First-principles data

* amorphous indium gallium zinc oxide with an atomic ratio of In:Ga:Zn = 10:1:1, In atom (bonded to 5 O; to 6 O without the defect; 2.33 Å from the defect) at an O vacancy holding one H (charge +1; as H on metal; the missing O was bonded to 4 In; nearest metals In at 2.1 Å, In at 2.2 Å, In at 2.3 Å, In at 2.6 Å and In at 3.5 Å): LAK on r2SCAN geometries (remark: such values missed their lab check, which had only other elements; a learned potential made the glass) C_Q(¹¹⁵In) -191 MHz
* diamond cubic Si (Fd-3m), Ga on Si's site next to Sn on Si's site, charge 0, spin 1/2, about C3v symmetry, nucleus: Si with 4 Si at 2.35 to 2.36 Å, 7.74 Å from the atom with the most spin, mean of 3 alike: r2SCAN on HSE06 geometries (remark: probably depends on the cell's size) N↑ − N↓ in the atom's Voronoi cell 0.011 electrons
* low-density amorphous InGaZnO4 (5.53 g/cm³), O atom (bonded to 2 Ga and 1 Zn at 1.83 to 1.99 Å), defect-free, quenched sample 4: r2SCAN with semicore states (remark: such values missed their lab check; a learned potential made the glass) ¹⁷O quadrupolar coupling constant C_Q 5.70 MHz
* *WO2Cl → *WOCl + *O over W(110): rev-vdW-DF2 d(W–O) at the transition state for the bond being cleaved 3.10 Å, abs(ν_imag) at the TS, rigid slab 165 cm-1, total net Bader charge of the adsorbed species in the TS geometry -1.65 e, change in forward activation energy on including zero-point energy -0.01 eV